Al1 O3 Sc1 (space group R32), indium replacing aluminum, site fraction 1/8 | DFT (PBE) | ΔE_sub: 3.77 eV
B4N3P (space group Cm), O substituting for N (site 2 of 3), 1 in 15 | DFT (PBE) (remark: doubtful: it includes the strain energy of another functional's geometry) | ΔE_sub: 0.55 eV
rock-salt PbSe (space group Fm-3m), As substituting for Se, 1 in 16 | DFT (PBE) | ΔE_sub: 1.67 eV
SrIn2As2 (space group P63/mmc), Pb substituting for As, 1 in 12 | DFT (PBEsol) (remark: doubtful) | ΔE_sub: 1.77 eV
Cu3 Sn1 (space group P63/mmc), indium replacing tin, site fraction 1/6 | DFT-LDA (remark: doubtful: it includes the strain energy of another functional's geometry) | ΔE_sub: 0.02 eV
alpha-Si3N4 (space group P31c), sulfur replacing nitrogen (site 4 of 4), site fraction 1/16 | DFT (PBE) (remark: doubtful: it includes the strain energy of another functional's geometry) | ΔE_sub: 4.77 eV
NbW3S8 (space group Pmm2), Te substituting for S (site 3 of 4), 1 in 16 | PBE+D3(BJ) | ΔE_sub: 1.55 eV
Ge2 Sb4 Se1 Te7 (space group P1), cadmium replacing antimony (site 3 of 4), site fraction 1/8 | rVV10 | ΔE_sub: -0.20 eV